DFT-PBEsol predicts that a two-dimensional (2D) nanosheet of MnCdCl$_{4}$ (in-plane uniaxial ε = -2%, ⊥ shortest lattice translation) has an a-axis length of 3.740 Å, a unit cell dimension b of 6.337 Å, an average nearest-neighbor distance of 2.528 Å, a distance between the outermost atomic planes of 2.872 Å, a shortest Cd–neighbor distance in the first coordination shell of 2.601 Å and a longest Cd–neighbour distance in the first coordination sphere of 2.612 Å.
DFT-PBE gives CdZnCa$_{4}$Li$_{2}$ (R-3m) a lowest ω$_{opt}$(Γ) (< 0 if imaginary) of 62.89 cm⁻¹.
GW (G₀W₀@PBE) predicts that ordered Sc$_{0.5}$In$_{0.5}$N (P4/mmm) (+1% axial strain in the [001] direction) has a calculated E$_{g}$ of 1.1 eV.
DFT-PBEsol gives Ca2Ir2O5 (P4/mmm) a formation energy of -1.4 eV atom⁻¹.
PET-MAD-S 1.6 (machine-learned potential) gives B2 NiAl (Pm-3m) (remark: without LO-TO splitting) a highest optical phonon frequency at Γ of 303 cm⁻¹.
revPBE gives a sheet of GeCrTe3 a largest local spin magnetic moment μ$_{spin}$ of 3.095 μ_B.
DFT-PBE predicts that Pt$_{2}$Ni (Fm-3m) has a net spin moment of 0.6 μB/atom.
DFT-PBEsol gives LaPt2GeAs (Pmm2) a mean atomic volume of 19 Å3/atom.
DFT-PBEsol predicts that SrCaRu2O6 (I-42m) (at 8 GPa) has an a-axis length of 5.344 Å, a unit-cell parameter c of 7.785 Å, a crystallographic density D$_{x}$ of 6.361 g cm⁻³, an average nearest-neighbor distance of 2.040 Å, a shortest O–neighbor distance in the first coordination shell of 1.946 Å and a longest O–neighbour distance in the first coordination sphere of 1.950 Å.
DFT-PBE gives CrNbTa$_{2}$N$_{4}$ (P3m1) ((0001) biaxial strain, ε = +2.4%) (remark: doubtful) an a-axis length of 3.271 Å, a unit-cell parameter c of 10.99 Å, a crystallographic density D$_{x}$ of 9.177 g cm⁻³, an average nearest-neighbor distance of 1.963 Å, a shortest N–neighbor distance in the first coordination shell of 1.889 Å and a longest N–neighbour distance in the first coordination sphere of 2.169 Å.
PET-OMAD-S (machine-learned potential) predicts that MoZrCN (R3m) has an elastic constant C$_{44}$ of 180.3 GPa, a Poisson's ratio ν$_{H}$ in the Hill approximation of 0.264, a polycrystalline longitudinal sound velocity of 7.509 km/s, a transverse acoustic velocity v$_{T}$ in polycrystalline form of 4.250 km/s and a θ$_{D}$ from elastic constants of 632.2 K.
DFT-PBE predicts that Ni$_{2}$Co$_{3}$Si$_{10}$ (Immm) ((100) biaxial strain, ε = -2%) has a mean atomic volume of 13 Å3/atom.
rSCAN gives ordered W$_{0.5}$Mo$_{0.5}$N (P3m1) (P3m1 ordering, 12% unlike pairs) a DOS within ~0.4 eV of E$_{F}$ of 0.372 states/eV per atom.
DFT-PBE predicts that GaMn$_{3}$ (Pm) (under biaxial strain of +1.5% in the (001) plane, other dimensions fixed) has a net spin moment of 0.0 μB/atom. In experiments on unstrained GaMn3 (D022, I4/mmm), the saturation moment per atom is 0.26 μB.
SevenNet-0 (machine-learned potential) predicts that Sr$_{6}$CN$_{2}$Se (P4/mmm) has a lowest ω$_{opt}$(Γ) (< 0 if imaginary) of -149.5 cm⁻¹.
DFT-r2SCAN gives B2 PtSc (Pm-3m) a bulk modulus B of 152 GPa.